Computed values

Task: estimate the r2SCAN+rVV10 result for SrHfBi2 [R-3m].
Answer: bare intraband plasma frequency ħω_p 2.28 eV, lowest principal unscreened plasma frequency 1.86 eV, energy of the lowest plasmon mode 12.07 eV, opaque-surface solar absorptance α_sol 56 %, T_lum (film thickness 10 nm) 44 % and spectral extent of optical hyperbolicity 0.00 eV

Q: What does r²SCAN give for CeY3S6 [P21/m]?
A: The E_above_hull is 0.0 meV/atom, the cohesive energy is 5.83 eV per atom and the mass per unit volume is 4.16 g cm⁻³.